According to r²SCAN+rVV10, amorphous Hf–Al–Si–O (18 at.% Hf, 12 at.% Al, 5.3 at.% Si and 64.7 at.% O) (remark: a learned potential made the glass; this method failed its lab check; its conductivities tend to be low) has a 100 K thermal conductivity by the Allen-Feldman (AF) method of 0.360 W m⁻¹ K⁻¹, a 150 K thermal conductivity by the Allen-Feldman (AF) method of 0.521 W m⁻¹ K⁻¹, a 200 K thermal conductivity by the Allen-Feldman (AF) method of 0.647 W m⁻¹ K⁻¹, a 250 K thermal conductivity by the Allen-Feldman (AF) method of 0.741 W m⁻¹ K⁻¹, a 400 K thermal conductivity by the Allen-Feldman (AF) method of 0.902 W m⁻¹ K⁻¹ and a 500 K thermal conductivity by the Allen-Feldman (AF) method of 0.954 W m⁻¹ K⁻¹.

At the r²SCAN+rVV10 level, amorphous Zn–In–Sn–O (34.6 at.% Zn, 7.9 at.% In, 3.7 at.% Sn and 53.8 at.% O) (remark: a learned potential made the glass) shows a k_min(300 K) in the Cahill-Pohl model of 0.92 W m⁻¹ K⁻¹, a κ_min (Cahill-Pohl, high-T limit) of 1.0 W m⁻¹ K⁻¹, a longitudinal sound velocity of 5.06 km s⁻¹ and a transverse sound speed c_T of 2.45 km s⁻¹.

According to r²SCAN+rVV10, amorphous In–Ga–Sn–Zn–O (13.1 at.% In, 10.3 at.% Ga, 8.7 at.% Sn, 7.6 at.% Zn and 60.2 at.% O) (remark: a learned potential made the glass) has a constant-volume specific heat (harmonic approximation, 500 K) of 0.475 J/(g K) and a constant-volume specific heat (harmonic approximation, 600 K) of 0.490 J/(g K).

At the r²SCAN+rVV10 level, amorphous Al–B–O (24 at.% Al, 16 at.% B and 60 at.% O) (remark: a learned potential made the glass) shows a specific mass of 2.67 g/cm^3.

According to r²SCAN+rVV10, amorphous B52P22Al18Li8 oxide (remark: a learned potential made the glass) has a longitudinal sound velocity of 4.77 km s⁻¹ and a transverse sound speed c_T of 2.79 km s⁻¹.

According to r2SCAN meta-GGA, amorphous Zr7B3 (remark: a learned potential made the glass) has a constant-volume specific heat (harmonic approximation, 500 K) of 0.350 J/(g K) and a constant-volume specific heat (harmonic approximation, 600 K) of 0.356 J/(g K).

According to r²SCAN+rVV10, amorphous Sc–Y–O (20 at.% Sc, 20 at.% Y and 60 at.% O) (remark: a learned potential made the glass) has a constant-volume specific heat (harmonic approximation, 100 K) of 0.208 J/(g K), a constant-volume specific heat (harmonic approximation, 150 K) of 0.333 J/(g K), a constant-volume specific heat (harmonic approximation, 200 K) of 0.426 J/(g K), a constant-volume specific heat (harmonic approximation, 250 K) of 0.492 J/(g K), a constant-volume specific heat (harmonic approximation, 300 K) of 0.538 J/(g K) and a constant-volume specific heat (harmonic approximation, 400 K) of 0.593 J/(g K).

According to r²SCAN+rVV10, amorphous C:H (95 at.% C and 5 at.% H, 2.440 g/cm3) (remark: a learned potential made the glass; this method failed its lab check; its conductivities tend to be low) has a 600 K thermal conductivity by the Allen-Feldman (AF) method of 2.93 W m⁻¹ K⁻¹.

According to r²SCAN+rVV10, amorphous GeSe (atomic ratio Ge:Se = 41:59) (remark: a learned potential made the glass) has a constant-volume specific heat (harmonic approximation, 100 K) of 0.225 J/(g K), a constant-volume specific heat (harmonic approximation, 150 K) of 0.270 J/(g K), a constant-volume specific heat (harmonic approximation, 200 K) of 0.291 J/(g K), a constant-volume specific heat (harmonic approximation, 250 K) of 0.303 J/(g K), a constant-volume specific heat (harmonic approximation, 300 K) of 0.310 J/(g K) and a constant-volume specific heat (harmonic approximation, 400 K) of 0.317 J/(g K).

At the r²SCAN+rVV10 level, amorphous Si–P–O (24 at.% Si, 8 at.% P and 68 at.% O) (remark: a learned potential made the glass) shows a specific mass of 2.26 g/cm^3.

At the r2SCAN meta-GGA level, amorphous MoTiN (atomic ratio Mo:Ti:N = 58:9:33) (remark: a learned potential made the glass; some cells are partly ordered) shows a constant-volume specific heat (harmonic approximation, 500 K) of 0.358 J/(g K) and a constant-volume specific heat (harmonic approximation, 600 K) of 0.366 J/(g K).

According to HSE06 hybrid DFT, a F atom occupying an O site (FO) in amorphous GeO2 (mean across sites) (remark: this method missed its lab check; a learned potential made the glass; only 3 of 6 sites gave a value) has a vertical charge transition level above the VBM, charge -1 to 0 of 1.77 eV and a vertical defect level below E_c, charge state -1 to 0 of 3.47 eV.